amorphous InGaZnO4 of low density (5.24 g/cm³), O atom (bonded to 1 In and 2 Ga at 1.83 to 2.17 Å), defect-free, quenched sample 3
functional: DFT-r2SCAN
remark: such values missed their lab check; a learned potential made the glass; the sign means little, as η is near 1
¹⁷O quadrupole coupling constant (C_Q): 4.98 MHz
asymmetry parameter η of the electric field gradient tensor: 0.90